First-principles data

We ran PBEsol ΔSCF on r2SCAN+rVV10 geometries on an O atom (in C10H28GeO2SbSi2; bonded to C and Ge; accepting an H bond from O; one of 2 alike) of the adsorbed product of the step O-Ge(OEt)3* + Sb(SiMe3)3 → O-Ge(OEt)2(Sb(SiMe3)2)* + SiMe3(OEt) (earlier: Ge(OEt)4 binds at O-H and loses OEt as EtOH) on α-cristobalite SiO2(101) with 4.9 single silanols per nm² (coverage 0.61 per nm²) (remark: not checked against measurements; the product may have lower forms; less sure, as electrons probably drifted into a level that the hole pulls down) and found that its core-level O 1s binding-energy shift (relative to O bonded to C and Ge in gaseous Ge(OEt)4) is 0.12 eV.

We ran PBEsol ΔSCF on HSE06 geometries on an O atom (bonded to 1 Si at 1.59 Å and 1 Hf at 2.08 Å with an angle of 131°; 2.5 Å from the defect's centre; 0.5 Å into the amorphous SiO2 from the interface) at interstitial H (charge -1; 0.4 Å into the amorphous SiO2 from the interface) in a stack of non-crystalline HfO$_{2}$ layer over a non-crystalline SiO$_{2}$ underlayer (remark: atoms' shifts narrowly missed their lab check; one small model of the interface; includes a wider rearrangement of the stack) and found that its O 1s chemical shift relative to the same atom in the absence of the defect is -0.13 eV, its initial-state O 1s binding energy shift relative to the same atom in the defect-free structure is -0.13 eV and its O 1s chemical shift due to final-state effects, relative to the same atom in the defect-free system is 0.00 eV.

We ran r2SCAN ΔSCF on an O atom (neighbours Zn at 1.92 Å (which has 4 O), Zn at 2.02 Å (4 O), Zn at 2.05 Å (3 O), In at 2.23 Å (5 O); 2.67 Å from the defect) at interstitial H (charge -1; as H on metal; nearest metals Zn at 1.7 Å, In at 2.1 Å, In at 3.0 Å, Zn at 3.3 Å and In at 3.9 Å) in a-In-Zn-O (cation ratio In:Zn = 2:1) (remark: not checked against measurements; a learned potential made the glass; usually not the lowest form at this charge; without the cell's charged background, about 0.2 eV higher per unit of positive charge) and found that its O 1s core-level binding energy shift relative to the O average in the defect-free film is -0.42 eV.

When a vacancy of Zr next to interstitial H in ZrSiO4 (I41/amd) (charge -3, atom: O with 1 Si at 1.59 Å and 1 Zr at 2.06 Å, 2.2 Å from the defect) is calculated with PBEsol ΔSCF on r2SCAN geometries (remark: such values missed their lab check), the E$_{B}$(O 1s) − E$_{B}$(O 1s, perfect crystal) is -1.94 eV.

When a hydroxyl's O at interstitial H (charge -1; with two electrons trapped on metals) in amorphous In-Ga-Zn oxide (In:Ga:Zn = 2:1:3) is calculated with r2SCAN ΔSCF (remark: a learned potential made the glass; without the cell's charged background, about 0.2 eV higher per unit of positive charge; most sites may ionize in a larger cell; some sites aren't minima in HSE06; most sites include a lasting rearrangement of the glass; most sites are probably less stable than at charge +1), the average O 1s chemical shift from the mean oxygen binding energy in the defect-free film (29 sites) is 0.95 eV, the minimum ΔE$_{B}$(O 1s) over 29 sites, referenced to the mean for O in the defect-free film is -0.05 eV, the O 1s core-level binding energy shift relative to the O average in the defect-free film (maximum over 29 sites) is 1.91 eV, the O 1s core-level shift (CLS) from the mean O 1s binding energy of the defect-free film, averaged over the 5 sites with 2 In and 1 Zn nearest neighbours is 0.84 eV, the O 1s core-level shift (CLS) from the mean O 1s binding energy of the defect-free film, averaged over the 6 sites with 1 In and 2 Zn nearest neighbours is 1.20 eV and the mean O 1s core-level binding-energy shift over the 4 sites bonded to 3 Zn (relative to the O mean in the defect-free film) is 0.90 eV.

When an O atom (bonded to P, and to Zr of the surface) of intact adsorbed BuPO3H2 on surface-hydroxylated m-ZrO$_{2}$($\bar{1}$11) (4.5 OH_br/nm²) (coverage 0.75 per nm²) is calculated with HSE06 ΔSCF on r2SCAN+rVV10 geometries (remark: not checked against measurements; at best metastable, as a reacted form is lower), the core-level O 1s binding-energy shift (relative to O bonded to P in gaseous BuPO3H2) is -0.73 eV.

We ran r2SCAN ΔSCF on the ($\mathrm{Na_{Mg}}$–$\mathrm{Sc_{Mg}}$) defect complex in MgO (#225) (charge 0, atom: O with 4 Mg at 2.03 to 2.14 Å, 1 Sc at 2.08 Å and 1 Na at 2.24 Å, 2.1 Å from the defect) (remark: such values missed their lab check) and found that its E$_{B}$(O 1s) − E$_{B}$(O 1s, perfect crystal) is -0.04 eV, its O 1s initial-state CLS vs. defect-free bulk is 0.16 eV and its core-hole screening component of the oxygen 1s XPS chemical shift vs. the defect-free crystal is -0.20 eV.

When an O atom (bonded to 1 Si at 1.67 Å and 2 Hf at 2.11 to 2.30 Å; 5.2 Å from the defect's centre; 3.2 Å into the amorphous HfSiO4 from the interface) at an O vacancy (charge +2; 2.8 Å into the amorphous HfSiO4 from the interface) in a stack of HfSiO$_{4}$/Si(001) stack is calculated with HSE06 ΔSCF (remark: atoms' shifts narrowly missed their lab check; one small model of the interface), the E$_{B}$ − ⟨E$_{B}$⟩ for O 1s (average taken inside the amorphous HfSiO$_{4}$ without the defect) is 1.09 eV.